Simulation summary

crystal	space group	method	unit-cell edge length a [Å]	unit-cell parameter b [Å]	lattice constant c [Å]	mass density [g/cm3]	average distance from each atom to its closest neighbor [Å]	∠(a, c) of the conventional cell [deg]
HfNb2TiC4	#10	r²SCAN	5.487	3.171	5.502	8.464	2.232	109.4